Computed values

Task: estimate the HSE06 with spin-orbit coupling where it matters, at 300 K result for ordered MgTe0.5Se0.5 (P-4m2).
Answer: density-of-states mass of the holes in HSE06 0.68 mₑ

Task: estimate the HSE06 with spin-orbit coupling where it matters, at 300 K result for ordered Mg0.4Cd0.2Zn0.4S (Pmm2) (carriers: holes).
Answer: density-of-states mass of the holes in HSE06 1.07 mₑ

Task: estimate the HSE06 with spin-orbit coupling where it matters, at 300 K result for CuAlTe2 (Pmc21) (carriers: holes).
Answer: density-of-states mass of the holes in HSE06 0.43 mₑ

Task: estimate the HSE06 with spin-orbit coupling where it matters, at 300 K result for SrMgSbBr (R-3m).
Answer: density-of-states mass of the holes in HSE06 0.81 mₑ

Task: estimate the HSE06 with spin-orbit coupling where it matters, at 300 K result for SrMgSbF (R-3m).
Answer: density-of-states mass of the holes in HSE06 0.87 mₑ

Q: What does HSE06 with spin-orbit coupling where it matters, at 300 K give for MgBeTe2 (I-42d)?
A: The density-of-states mass of the holes in HSE06 is 0.66 mₑ.

Q: What does HSE06 with spin-orbit coupling where it matters, at 300 K give for Al2Te3 (Cc) (carriers: holes)?
A: The density-of-states mass of the holes in HSE06 is 0.65 mₑ.

Q: What does HSE06 with spin-orbit coupling where it matters, at 300 K give for Al2BiAs (I-42d)?
A: The density-of-states mass of the holes in HSE06 is 0.38 mₑ.

Q: What does HSE06 with spin-orbit coupling where it matters, at 300 K give for AgGaSi3H2Br3 (C2/m) (carriers: holes)?
A: The density-of-states mass of the holes in HSE06 is 1.22 mₑ.

Task: estimate the HSE06 with spin-orbit coupling where it matters, at 300 K result for AgGaAl2P2S2 (Pmc21) (carriers: holes).
Answer: density-of-states mass of the holes in HSE06 0.89 mₑ

Q: What does HSE06 with spin-orbit coupling where it matters, at 300 K give for MgZn3Se4 (P-43m) (carriers: holes)?
A: The density-of-states mass of the holes in HSE06 is 1.20 mₑ.

Q: What does HSE06 with spin-orbit coupling where it matters, at 300 K give for SrHfN2 (P4/nmm)?
A: The density-of-states mass of the holes in HSE06 is 1.05 mₑ.

Q: What does HSE06 with spin-orbit coupling where it matters, at 300 K give for CuAlSiTe4 (I-4) (carriers: holes)?
A: The density-of-states mass of the holes in HSE06 is 0.48 mₑ.

Q: What does HSE06 with spin-orbit coupling where it matters, at 300 K give for Al3SbTe3 (C2221) (carriers: holes)?
A: The density-of-states mass of the holes in HSE06 is 0.44 mₑ.

Task: estimate the HSE06 with spin-orbit coupling where it matters, at 300 K result for MgZn2Be3Te6 (C2).
Answer: density-of-states mass of the holes in HSE06 0.70 mₑ

Q: What does HSE06 with spin-orbit coupling where it matters, at 300 K give for Mg9Sb2AsN3 (P4/mmm)?
A: The density-of-states mass of the holes in HSE06 is 0.44 mₑ.

Task: estimate the HSE06 with spin-orbit coupling where it matters, at 300 K result for TlInS2 (R-3m).
Answer: density-of-states mass of the holes in HSE06 0.88 mₑ

Q: What does HSE06 with spin-orbit coupling where it matters, at 300 K give for CuHg2AlTe4 (Pmn21)?
A: The density-of-states mass of the holes in HSE06 is 0.37 mₑ.

Task: estimate the HSE06 with spin-orbit coupling where it matters, at 300 K result for ordered Cd0.125Zn0.875Se (F-43m).
Answer: density-of-states mass of the holes in HSE06 1.09 mₑ

Task: estimate the HSE06 with spin-orbit coupling where it matters, at 300 K result for CaMg3Te4 (R-3m).
Answer: density-of-states mass of the holes in HSE06 0.57 mₑ

Task: estimate the HSE06 with spin-orbit coupling where it matters, at 300 K result for CaMgTe2 (R-3m).
Answer: density-of-states mass of the holes in HSE06 0.59 mₑ

Task: estimate the HSE06 with spin-orbit coupling where it matters, at 300 K result for CH3NH3TlGe2Cl5F (P1) (carriers: holes).
Answer: density-of-states mass of the holes in HSE06 0.82 mₑ